Computed values

* NbZr3Te8 in R-3m: r2SCAN+D3(BJ) unit-cell parameter a 7.781 Å, unit cell dimension c 21.03 Å
* Fe2RbTe3 in C2221, substitutional Co on the Fe site, 1/8 substitution: DFT-r2SCAN unit-cell parameter a 10.30 Å, length of lattice vector b 12.70 Å, unit cell dimension c 6.054 Å, doped-site bond distance d_avg, averaged over the 7 nearest neighbours 2.738 Å, change in average atomic volume -0.203 %